DFT results

Task: estimate the r²SCAN+rVV10 result for LiBSe2 in #115.
Answer: bulk modulus 64 GPa

Task: estimate the DFT-HSE06 result for CsCuCd2Ga6Sn8Te8 in R-3m.
Answer: calculated band-gap energy 0.00 eV